First-principles data

At the r²SCAN level, trigonal CaPt₂ZnSi₂ (P-3m1, #164) shows a Ca-site V_zz of -0.62 ×10²¹ V/m², an asymmetry parameter of the electric field gradient at Ca of 0.00, a magnitude of C_Q(Ca) of 0.608 MHz, a highest ν_NQR(Ca) of 0.130 MHz, a Zn-site V_zz of 2.77 ×10²¹ V/m² and an asymmetry parameter of the electric field gradient at Zn of 0.00.
At the r²SCAN level, tetragonal YPd₂Si₂ (I4/mmm, #139) shows an Y-site V_zz of -0.02 ×10²¹ V/m², a Si-site V_zz of 0.68 ×10²¹ V/m² and an asymmetry parameter of the electric field gradient at Si of 0.00.